Simulation summary

1. hexagonal Ba3Ca (space group P-6m2): HSEsol density of states within about 0.2 eV of the Fermi level 1.188 states/eV per atom, mean Fermi velocity 2.425 10⁵ m/s